The (110) surface of B2CrMo (No. 109) (5.4 Å film) was studied in PBE (remark: doubtful), where its mean nearest-neighbour distance equals 1.990 angstrom, its film thickness (nucleus to nucleus) equals 4.324 angstrom and its shortest nearest-neighbor distance equals 1.760 angstrom.

The (11-20) surface of GaO3Sc (No. 148) (5.2 Å film) was studied in PBE, where its mean nearest-neighbour distance equals 1.938 angstrom, its film thickness (nucleus to nucleus) equals 4.416 angstrom and its shortest nearest-neighbor distance equals 1.834 angstrom.

Within LDA, the (11-20) surface of AsHg2I (No. 160) (6.7 Å film) is found to have a mean nearest-neighbour distance of 2.578 angstrom, a film thickness (nucleus to nucleus) of 5.026 angstrom and a shortest nearest-neighbor distance of 2.488 angstrom.

Within PBEsol, the (110) surface of alpha-CuInSe2 (8.2 Å film) is found to have a mean nearest-neighbour distance of 2.400 angstrom, a film thickness (nucleus to nucleus) of 6.632 angstrom and a shortest nearest-neighbor distance of 2.303 angstrom.

Within PBE, the (11-20) surface of C2HfTa (No. 166) (9.7 Å film) is found to have a mean nearest-neighbour distance of 2.177 angstrom, a film thickness (nucleus to nucleus) of 7.973 angstrom and a shortest nearest-neighbor distance of 2.085 angstrom.

Within PBEsol, the (11-20) surface of InGaAlAs3 (P3m1) (6.2 Å film) is found to have a mean nearest-neighbour distance of 2.482 angstrom, a film thickness (nucleus to nucleus) of 4.855 angstrom and a shortest nearest-neighbor distance of 2.438 angstrom.

The (110) surface of fcc Ir (No. 225) (4.1 Å film) was studied in PBE, where its mean nearest-neighbour distance equals 2.569 angstrom, its film thickness (nucleus to nucleus) equals 2.513 angstrom and its shortest nearest-neighbor distance equals 2.513 angstrom.

A sheet of SiSSe (P3m1) (1 layer) was studied in PBE+D3(BJ), where its mean nearest-neighbour distance equals 2.374 angstrom, its vertical height h between the lowest and highest atoms equals 2.761 angstrom and its unit-cell edge length a equals 3.375 angstrom.